First-principles data

- rhombohedral In₂MnBa₂O₆ (R-3m, rhombohedral): OFR2 maximum local spin moment 2.799 Bohr magnetons
- trigonal CrNaSe₂ (P-3m1, trigonal), at 4.5 GPa: DFT-PBEsol maximum local spin moment 2.910 Bohr magnetons, magnetocrystalline anisotropy per atom (positive favours an easy axis over an easy plane) 0.005 meV per atom, K_u 0.042 MJ/m³, μ_orb of the most magnetic element 0.007 Bohr magnetons; vs measured: CrNaSe2 (R-3m) at ambient pressure: ordered moment = 2.36 μB (for Cr, powder neutron diffraction)
- KAgMnCl6 (P312): DFT-HSE06 maximum local spin moment 3.269 Bohr magnetons
- tetragonal RhRb₃O₄ (I4/mmm, tetragonal), -3% uniaxial strain along [100]: DFT-r2SCAN maximum local spin moment 0.932 Bohr magnetons, E(ε) − E(0) 4.020 meV per atom, σ (uniaxial, tension positive) -2.103 GPa